First-principles data

orthorhombic ordered CsPbI₂Cl₀.₅Br₀.₅ (space group No. 38)
functional: DFT-LDA
remark: doubtful: it includes the strain energy of another functional's geometry
mixing enthalpy with respect to Amm2 Cs₂Pb₂Cl₅Br and Amm2 Cs₂Pb₂I₅Br: 8.318 meV atom⁻¹

Cs2Pb2I3Cl2Br (space group Amm2)
functional: B3LYP
remark: doubtful: it includes the strain energy of another functional's geometry
mixing enthalpy with respect to Amm2 Cs₂Pb₂Cl₅Br and Amm2 Cs₂Pb₂I₅Br: 7.829 meV atom⁻¹

Cs2Pb2I2Cl3Br (space group Amm2)
functional: HSE
remark: doubtful: it includes the strain energy of another functional's geometry
mixing enthalpy with respect to Amm2 Cs₂Pb₂Cl₅Br and Amm2 Cs₂Pb₂I₅Br: 6.690 meV atom⁻¹